First-principles data

4H-SiC, antimony substitutional on silicon (site 2 of 2), +1.2% (0001) epitaxial strain, dopant fraction 1/16; MACE-MPA-0 (machine-learned potential); substitution energy 3.65 eV
CdHg4Te5 (space group F222), Bi substituting for Hg (site 1 of 2), 1 in 12; PBEsol; substitution energy 1.17 eV
rock salt HfN, scandium substitutional on hafnium, 1/27 substitution; r²SCAN; substitution energy -1.04 eV
WMoSi$_4$ (space group No. 11), arsenic substitutional on silicon (next to 2 Mo, 5 Si and 3 W), 1/16 substitution; r²SCAN (remark: doubtful: it includes the strain energy of another functional's geometry); substitution energy 1.25 eV
beta-LiAl (space group No. 227), copper substitutional on lithium, 1/16 substitution; LDA (remark: doubtful: it includes the strain energy of another functional's geometry); substitution energy 0.59 eV
Na$_3$AsSe$_3$ (space group No. 198), silicon substitutional on arsenic, 1/4 substitution; AM05 (remark: doubtful: it includes the strain energy of another functional's geometry); substitution energy 0.07 eV
MoCoSi (space group No. 216), lead substitutional on molybdenum, 1/8 substitution; optB86b-vdW (remark: doubtful: it includes the strain energy of another functional's geometry); substitution energy 0.65 eV
BaSrTi2O6 (space group Cm), Ca substituting for Ba, 1 in 4; SCAN (remark: doubtful: it includes the strain energy of another functional's geometry); substitution energy 0.24 eV
Ga$_6$P$_5$As (space group No. 146), aluminum substitutional on gallium (site 3 of 4), 1/12 substitution; SevenNet-0+D3(BJ) (machine-learned potential); substitution energy -0.42 eV
LiSbTe$_2$ (space group No. 113), selenium substitutional on tellurium, 1/16 substitution; SCAN (remark: doubtful: it includes the strain energy of another functional's geometry); substitution energy -0.34 eV
Cd5HgS3Te3 (space group P3m1), Sb substituting for Te (site 2 of 3), 1 in 9; PW91 (remark: doubtful: it includes the strain energy of another functional's geometry); substitution energy 1.46 eV
Ti2WAl9 (space group P4/mmm), Ga substituting for Al (site 3 of 4), 1 in 18; PET-MAD-S 1.6 (machine-learned potential); substitution energy 0.00 eV